First-principles data

Q: What does r2SCAN give for a (10-10) film of ScInTe2 (about 11 Å thick (on the ordered crystal's own axes))?
A: The work function is 3.75 eV.

Q: What does LDA give for 2H-NbSe2?
A: The density of states within about 0.4 eV of the Fermi level is 0.738 states/eV per atom.

Q: What does HSE06 give for the (110) facet of tetragonal Ta3Cr (P4/mmm, tetragonal) (8.9 Å film)?
A: The density of states within about 0.2 eV of the Fermi level is 0.631 states/eV per atom.

Q: What does HSE06 give for rhombohedral RbInS2 (R-3m, rhombohedral)?
A: The calculated band gap is 2.83 eV.

Q: What does vdW-DF-cx give for a neutral Cs-on-Au antisite defect (CsAu) in orthorhombic CsAuTe (Pmma, orthorhombic) (24-atom cell, from the pure elements) (remark: doubtful: it includes the strain energy of another functional's geometry)?
A: The formation energy is -1.22 eV.

Task: estimate the PBEsol result for a substitutional Ge impurity at the Al site (GeAl) in monoclinic Ga2AlAsSe3 (Cm, monoclinic) (1 in 6).
Answer: calculated widest gap near the Fermi level 0.258 eV and calculated gap between filled and empty levels 0.000 eV

Q: What does LDA give for neutral H at an interstitial site (H_i) in rhombohedral Sb4Se3 (R-3m, rhombohedral) (28-atom cell, Se-rich) (remark: doubtful: it includes the strain energy of another functional's geometry)?
A: The formation energy is 0.70 eV.

Q: What does r²SCANh give for orthorhombic NaNpCO5 (Pmn21, orthorhombic) (remark: doubtful)?
A: The calculated widest gap near the Fermi level is 3.249 eV.